Simulation summary

crystal	symmetry	functional	elastic stiffness coefficient c44 [GPa]	Poisson's ratio (Hill)	longitudinal wave velocity of the polycrystalline aggregate [km s⁻¹]	transverse acoustic velocity v_T in polycrystalline form [km s⁻¹]	Debye temperature derived from elastic moduli [K]
Ti₂SbS	R3m	MACE-MPA-0 (machine-learned potential)	65.13	0.286	5.104	2.796	358.2
ordered MgSn₀.₅Ge₀.₅As₂	I4̄	PET-MAD-S 1.6 (machine-learned potential)	35.23	0.298	4.528	2.427	271.4